Within PBEsol, Si replacing In (Si_In) (site 2 of 6) in trigonal In2NP [P3m1] (1 in 18) (remark: doubtful) is found to have a ΔE_sub of -1.41 eV.
Within LDA, the (010) surface plane of monoclinic Sr5CaO6 [C2/m] (16.1 Å film) is found to have an ionization potential of 3.45 eV.